Computed values

PBEsol predicts that Hg4SnS4Te (R3m) (on the lattice of Pb4SnS4Te) has a computed band-gap energy of 0.0 eV.
HSE06 gives Ba3N (Cmme) a ΔH$_f$ of -0.2 eV per atom.
GW (G₀W₀@PBE) predicts that monoclinic sodium octafluorotantalate (C2/c) (under biaxial strain of +2% in the (100) plane, other dimensions fixed) has a computed minimum vertical band gap of 9.053 eV.
HSE06 gives orthorhombic As6 Ga1 In7 P2 (Pmm2) a computed band-gap energy of 0.6 eV.
r2SCAN gives orthorhombic intermetallic Zr$_2$FeRh (Cmmm) an average volume per atom of 17 Å³ per atom.
r2SCAN predicts that orthorhombic intermetallic EuPtAl$_2$ (Cmcm) (remark: doubtful: it includes the strain energy of another functional's geometry) has a ΔH$_f$ of -1.0 eV per atom.
LDA gives orthorhombic Zr$_3$AlN (zirconium aluminum nitride) (Cmcm) (uniaxial [010] strain of +3%) an electronic density of states near the Fermi level (within about 0.2 eV) of 0.670 states/eV per atom, an E$_{strain}$ of 7.266 meV/atom and a uniaxial tensile stress (negative in compression) of 4.242 GPa.
PBEsol gives rhombohedral CsBiTe$_2$ (cesium bismuth telluride) (R3m) (remark: doubtful) a harmonic average of the effective mass of holes over crystal directions of 1.572 m_e.